crystal	case	method	remark	Zn 1s BE shift (initial state only) vs. mean Zn BE of the defect-free film [eV]	initial-state chemical shift of the Zn 1s XPS binding energy from the same atom's defect-free value [eV]
amorphous In-Zn-O with In:Zn = 1:2	Zn atom (bonded to 5 O; 2.47 Å from the defect) at interstitial H (charge +1; as a hydroxyl; nearest metals Zn at 2.4 Å, Zn at 2.4 Å, Zn at 2.5 Å, Zn at 2.6 Å and In at 2.8 Å)	r2SCAN	not checked against measurements; a learned potential made the glass; without the cell's charged background, about 0.2 eV higher per unit of positive charge; with the core hole its sign may differ	-0.03	0.23
amorphous In-Ga-Zn oxide (In:Ga:Zn = 1:2:1)	Zn atom (bonded to 4 O; 3.25 Å from the defect) at an O vacancy (charge +2; the missing O was bonded to 2 Ga and 1 Zn; nearest metals Ga at 1.9 Å, Zn at 2.3 Å, Ga at 2.6 Å, Zn at 3.2 Å and Zn at 3.2 Å)	r2SCAN	not checked against measurements; a learned potential made the glass; without the cell's charged background, about 0.2 eV higher per unit of positive charge; with the core hole its sign may differ	0.19	-0.12